PBEsol gives Sn2SbVO6 (space group Pmm2, no. 25) (with the lattice vectors of Sn2SbNbO6) an avg. NN distance rNN of 1.989 Å and an average of the 4 shortest interatomic distances from the V site of 1.880 Å.
PBEsol predicts that In2GaAs2Sb (space group P3m1, no. 156) (strained +1.8% in shear between [1-100] and [0001]) has an avg. NN distance rNN of 2.584 Å, a minimum first-shell distance around As of 2.469 Å and a d_max from As to its first coordination shell of 2.639 Å.
PBEsol gives lanthanum scandate (LaScO3) (space group P3m1, no. 156) (with the lattice vectors of LaYO3) an avg. NN distance rNN of 2.197 Å and an average of the 4 shortest interatomic distances from the Sc site of 2.130 Å.
PBE gives GeSi2N4 (space group Pm, no. 6) (+1.5% biaxial (100) strain at constant perpendicular cell length) an avg. NN distance rNN of 1.773 Å, a minimum first-shell distance around Ge of 1.837 Å and a d_max from Ge to its first coordination shell of 1.884 Å.
r²SCAN gives barium manganite (BaMnO3) (space group R3m, no. 160) (+4.5% biaxial (0001) strain at constant perpendicular cell length) an avg. NN distance rNN of 2.126 Å, a minimum first-shell distance around Ba of 2.913 Å and a d_max from Ba to its first coordination shell of 3.067 Å.
PBEsol gives CrWN2 (space group Pmm2, no. 25) (uniaxially strained by +2% along [010], zero transverse strain) an avg. NN distance rNN of 2.101 Å, a minimum first-shell distance around N of 2.096 Å and a d_max from N to its first coordination shell of 2.145 Å.
PBE predicts that GeZrO4 (space group P-4m2) (on the lattice of NbZrO4) has an avg. NN distance rNN of 2.009 Å and an average of the 4 shortest interatomic distances from the Ge site of 1.991 Å.
PBE predicts that Fe5Co4Pd (space group P4/mmm) (+2% biaxial strain in the (001) plane, other dimensions held) has an avg. NN distance rNN of 2.507 Å, a minimum first-shell distance around Pd of 2.725 Å and a d_max from Pd to its first coordination shell of 2.853 Å.
PBE+D3(BJ) predicts that In3GaTe2Se2 (space group P3m1) (+1.6% uniaxial strain along [11-20], other dimensions held) has an avg. NN distance rNN of 2.713 Å, a minimum first-shell distance around Se of 2.587 Å and a d_max from Se to its first coordination shell of 2.691 Å.
PBE gives HgZnSn2O6 (space group R3, no. 146) (+2.4% biaxial (0001) strain at constant perpendicular cell length) an avg. NN distance rNN of 2.119 Å, a minimum first-shell distance around O of 2.086 Å and a d_max from O to its first coordination shell of 2.489 Å.
PBE+D3(BJ) gives W2SSe3 (space group Pmn21) (-2.25% biaxial strain in the (001) plane, other dimensions held) an avg. NN distance rNN of 2.458 Å, a minimum first-shell distance around W of 2.393 Å and a d_max from W to its first coordination shell of 2.526 Å.
PBEsol predicts that Sr2ZrRuO6 (space group I4/m, no. 87) (uniaxially strained by +2.4% along [001], zero transverse strain) has an avg. NN distance rNN of 2.126 Å, a minimum first-shell distance around Zr of 2.066 Å and a d_max from Zr to its first coordination shell of 2.114 Å.
PBEsol gives In5N2P3 (space group Imm2, no. 44) (uniaxially strained by -2.25% along [100], zero transverse strain) an avg. NN distance rNN of 2.299 Å, a minimum first-shell distance around P of 2.478 Å and a d_max from P to its first coordination shell of 2.540 Å.
PBEsol predicts that Fe5Pd4Pt (space group P4/mmm, no. 123) (with the lattice vectors of Fe5Co4Pt) has an avg. NN distance rNN of 2.462 Å and a mean distance between the Pd site and its first-shell neighbors of 2.541 Å.
r²SCAN gives La3ScO6 (space group Pm, no. 6) (with the lattice vectors of La3YO6) an avg. NN distance rNN of 2.241 Å and an average of the 4 shortest interatomic distances from the Sc site of 2.040 Å.
PBEsol predicts that a two-dimensional crystal of In2GaSe4 (+1.5% in-plane biaxial strain) has an avg. NN distance rNN of 2.576 Å, a thickness between the outermost atoms of 10.03 Å, a minimum first-shell distance around Ga of 2.437 Å and a d_max from Ga to its first coordination shell of 2.537 Å.
PBEsol predicts that K2TiF6 (space group P-3m1) (+3% shear strain between [11-20] and [1-100]) has an avg. NN distance rNN of 2.075 Å, a minimum first-shell distance around Ti of 1.870 Å and a d_max from Ti to its first coordination shell of 1.875 Å.
PBEsol predicts that W2PtGa5 (space group P4/mmm) (on the lattice of W2PtAl5) has an avg. NN distance rNN of 2.711 Å and an average of the 12 shortest interatomic distances from the Ga site of 2.775 Å.
r²SCAN predicts that ReC2 (space group P6_3/mmc, no. 194) (with the lattice vectors of ReB2) has an avg. NN distance rNN of 1.983 Å and an average of the 3 shortest interatomic distances from the C site of 1.860 Å.
PBE gives a sheet of MnPO3 (remark: not the ground state) an avg. NN distance rNN of 1.705 Å, a thickness between the outermost atoms of 2.696 Å, an a-axis lattice constant of 5.178 Å and a mean distance between the O site and its first-shell neighbors of 1.563 Å.
r²SCAN gives a sheet of TaSSe an avg. NN distance rNN of 2.514 Å, a thickness between the outermost atoms of 3.202 Å, an a-axis lattice constant of 3.403 Å and an average of the 6 shortest interatomic distances from the Ta site of 2.536 Å.
PBE predicts that PbSi3C2Ge2 (space group P3m1, no. 156) (with the lattice vectors of SnSi3C2Ge2) has an avg. NN distance rNN of 2.184 Å and an average of the 10 shortest interatomic distances from the Pb site of 3.176 Å.
LDA predicts that B2 AgMg (space group Pm-3m, no. 221) (with the lattice vectors of AgCd) has an avg. NN distance rNN of 2.832 Å and an average of the 8 shortest interatomic distances from the Mg site of 2.832 Å.
PBEsol gives Y2CuO4 (space group I4/mmm, no. 139) (with the lattice vectors of Gd2CuO4) an avg. NN distance rNN of 2.110 Å and an average of the 4 shortest interatomic distances from the Y site of 2.246 Å.
PBE predicts that Sr2TiSnO6 (space group C2/m, no. 12) (with the lattice vectors of Sr2ZrSnO6) has an avg. NN distance rNN of 2.156 Å and an average of the 6 shortest interatomic distances from the Ti site of 2.024 Å.
PBEsol gives Li6CSe (space group P-6m2, no. 187) (remark: doubtful) an avg. NN distance rNN of 2.176 Å, an a-axis lattice constant of 4.047 Å, a lattice constant c of 7.333 Å and a mean distance between the Li site and its first-shell neighbors of 2.358 Å.
PBEsol predicts that MnFePd3Ni3 (space group P4mm, no. 99) (-1.5% biaxial (001) strain at constant perpendicular cell length) has an avg. NN distance rNN of 2.494 Å, a minimum first-shell distance around Ni of 2.409 Å and a d_max from Ni to its first coordination shell of 2.595 Å.
PBEsol predicts that PdNiSi (space group P3m1, no. 156) (uniaxially strained by +1.5% along [1-100], zero transverse strain) has an avg. NN distance rNN of 2.354 Å, a minimum first-shell distance around Ni of 2.230 Å and a d_max from Ni to its first coordination shell of 2.962 Å.
PBEsol predicts that double perovskite ScPb2SbO6 (+4.5% biaxial (001) strain at constant perpendicular cell length) has an avg. NN distance rNN of 2.206 Å, a minimum first-shell distance around Sb of 1.990 Å and a d_max from Sb to its first coordination shell of 2.046 Å.
PBEsol gives a sheet of In2Sb2Se3Te3 an avg. NN distance rNN of 2.825 Å, a thickness between the outermost atoms of 6.947 Å, an a-axis lattice constant of 4.123 Å, a unit-cell edge length b of 6.978 Å and an average of the 6 shortest interatomic distances from the In site of 2.888 Å.
r²SCAN predicts that Cd3ZnTe2Se2 (space group Amm2, no. 38) (uniaxially strained by -3.6% along [001], zero transverse strain) has an avg. NN distance rNN of 2.600 Å, a minimum first-shell distance around Cd of 2.619 Å and a d_max from Cd to its first coordination shell of 2.778 Å.
PBE gives PdPtNi2 (space group R-3m, no. 166) (with the lattice vectors of FePtNi2) an avg. NN distance rNN of 2.580 Å and an average of the 12 shortest interatomic distances from the Pd site of 2.609 Å.